First-principles data

When thallium copper technetium oxide (TlCuTc2O8) [C2/m, #12] is calculated with r2SCAN, the 44 component of the elastic stiffness tensor in Voigt notation is 15.1 GPa, the 55 component of the elastic stiffness tensor in Voigt notation is 12.3 GPa, the 66 component of the elastic stiffness tensor in Voigt notation is 14.3 GPa, the 15 component of the elastic stiffness tensor in Voigt notation is -9.4 GPa, the 25 component of the elastic stiffness tensor in Voigt notation is -2.7 GPa and the 35 component of the elastic stiffness tensor in Voigt notation is -4.1 GPa.
We ran r²SCAN+U on mikasaite (Fe2S3O12) and found that its 11 component of the elastic stiffness tensor in Voigt notation is 96.0 GPa, its 12 component of the elastic stiffness tensor in Voigt notation is 14.0 GPa, its 13 component of the elastic stiffness tensor in Voigt notation is 39.6 GPa, its 33 component of the elastic stiffness tensor in Voigt notation is 90.4 GPa, its 44 component of the elastic stiffness tensor in Voigt notation is 41.0 GPa and its 14 component of the elastic stiffness tensor in Voigt notation is -7.4 GPa.
When NbSr7Si2N9 [P2_1/m, #11] is calculated with r2SCAN, the 46 component of the elastic stiffness tensor in Voigt notation is 0.4 GPa.
We ran r2SCAN on La6In2Ga intermetallic [P-62m, #189] and found that its 11 component of the elastic stiffness tensor in Voigt notation is 56.6 GPa, its 12 component of the elastic stiffness tensor in Voigt notation is 32.8 GPa, its 13 component of the elastic stiffness tensor in Voigt notation is 33.0 GPa, its 33 component of the elastic stiffness tensor in Voigt notation is 56.1 GPa and its 44 component of the elastic stiffness tensor in Voigt notation is 18.5 GPa.
When MgTiPd6 intermetallic [P4/mmm, #123] is calculated with r2SCAN, the 11 component of the elastic stiffness tensor in Voigt notation is 208 GPa, the 12 component of the elastic stiffness tensor in Voigt notation is 145 GPa, the 13 component of the elastic stiffness tensor in Voigt notation is 140 GPa, the 33 component of the elastic stiffness tensor in Voigt notation is 205 GPa, the 44 component of the elastic stiffness tensor in Voigt notation is 91.4 GPa and the 66 component of the elastic stiffness tensor in Voigt notation is 95.5 GPa.
When ordered V3In0.5Al0.5 [Pm-3, #200] is calculated with r2SCAN, the 11 component of the elastic stiffness tensor in Voigt notation is 191 GPa, the 12 component of the elastic stiffness tensor in Voigt notation is 80.5 GPa and the 44 component of the elastic stiffness tensor in Voigt notation is 49.8 GPa.
When zirconium cobalt germanide (Zr2CoGe) [P2_1/m, #11] is calculated with r2SCAN, the 11 component of the elastic stiffness tensor in Voigt notation is 243 GPa, the 12 component of the elastic stiffness tensor in Voigt notation is 87.5 GPa, the 13 component of the elastic stiffness tensor in Voigt notation is 88.1 GPa, the 22 component of the elastic stiffness tensor in Voigt notation is 181 GPa, the 23 component of the elastic stiffness tensor in Voigt notation is 121 GPa and the 33 component of the elastic stiffness tensor in Voigt notation is 165 GPa.
When WMo3Te4Se4 [P3m1] is calculated with r²SCAN+rVV10, the 11 component of the elastic stiffness tensor in Voigt notation is 160 GPa, the 12 component of the elastic stiffness tensor in Voigt notation is 35.8 GPa, the 13 component of the elastic stiffness tensor in Voigt notation is 11.6 GPa, the 33 component of the elastic stiffness tensor in Voigt notation is 47.0 GPa, the 44 component of the elastic stiffness tensor in Voigt notation is 16.8 GPa and the 14 component of the elastic stiffness tensor in Voigt notation is 0.0 GPa.
We ran r2SCAN on Ba2Pd5In4 intermetallic [Fmmm, #69] and found that its 11 component of the elastic stiffness tensor in Voigt notation is 98.7 GPa, its 12 component of the elastic stiffness tensor in Voigt notation is 46.6 GPa, its 13 component of the elastic stiffness tensor in Voigt notation is 73.4 GPa, its 22 component of the elastic stiffness tensor in Voigt notation is 83.3 GPa, its 23 component of the elastic stiffness tensor in Voigt notation is 52.1 GPa and its 33 component of the elastic stiffness tensor in Voigt notation is 136 GPa.
We ran r2SCAN on cadmium niobium oxide (Cd2Nb2O7) [Fd-3m, #227] and found that its 11 component of the elastic stiffness tensor in Voigt notation is 273 GPa, its 12 component of the elastic stiffness tensor in Voigt notation is 112 GPa and its 44 component of the elastic stiffness tensor in Voigt notation is 90.4 GPa.
We ran r2SCAN on titanium iridium silicide (TiIrSi) [Pnma, #62] and found that its 11 component of the elastic stiffness tensor in Voigt notation is 332 GPa, its 12 component of the elastic stiffness tensor in Voigt notation is 151 GPa, its 13 component of the elastic stiffness tensor in Voigt notation is 144 GPa, its 22 component of the elastic stiffness tensor in Voigt notation is 345 GPa, its 23 component of the elastic stiffness tensor in Voigt notation is 181 GPa and its 33 component of the elastic stiffness tensor in Voigt notation is 415 GPa.
When calcium indium molybdenum oxide (Ca2InMoO6) [P2_1/c, #14] is calculated with r²SCAN+U, the 11 component of the elastic stiffness tensor in Voigt notation is 242 GPa, the 12 component of the elastic stiffness tensor in Voigt notation is 121 GPa, the 13 component of the elastic stiffness tensor in Voigt notation is 105 GPa, the 22 component of the elastic stiffness tensor in Voigt notation is 274 GPa, the 23 component of the elastic stiffness tensor in Voigt notation is 109 GPa and the 33 component of the elastic stiffness tensor in Voigt notation is 259 GPa.
We ran r2SCAN on barium fluoride (BaF3) [P2_1/m, #11] and found that its 44 component of the elastic stiffness tensor in Voigt notation is 41.2 GPa, its 55 component of the elastic stiffness tensor in Voigt notation is 27.4 GPa, its 66 component of the elastic stiffness tensor in Voigt notation is 10.4 GPa, its 15 component of the elastic stiffness tensor in Voigt notation is -17.1 GPa, its 25 component of the elastic stiffness tensor in Voigt notation is -10.8 GPa and its 35 component of the elastic stiffness tensor in Voigt notation is -10.3 GPa.
We ran r2SCAN on Ca2Ir2Si [C2/c] and found that its 11 component of the elastic stiffness tensor in Voigt notation is 194 GPa, its 12 component of the elastic stiffness tensor in Voigt notation is 87.4 GPa, its 13 component of the elastic stiffness tensor in Voigt notation is 99.0 GPa, its 22 component of the elastic stiffness tensor in Voigt notation is 125 GPa, its 23 component of the elastic stiffness tensor in Voigt notation is 66.4 GPa and its 33 component of the elastic stiffness tensor in Voigt notation is 173 GPa.
We ran r2SCAN on scandium cobalt silicide (Sc3Co2Si3) [Cmcm, #63] and found that its 44 component of the elastic stiffness tensor in Voigt notation is 83.6 GPa, its 55 component of the elastic stiffness tensor in Voigt notation is 87.5 GPa and its 66 component of the elastic stiffness tensor in Voigt notation is 97.4 GPa.
We ran r2SCAN on AgMgSe2 [P4/mmm] and found that its 11 component of the elastic stiffness tensor in Voigt notation is 121 GPa, its 12 component of the elastic stiffness tensor in Voigt notation is 58.9 GPa, its 13 component of the elastic stiffness tensor in Voigt notation is 38.8 GPa, its 33 component of the elastic stiffness tensor in Voigt notation is 142 GPa, its 44 component of the elastic stiffness tensor in Voigt notation is 25.7 GPa and its 66 component of the elastic stiffness tensor in Voigt notation is 44.0 GPa.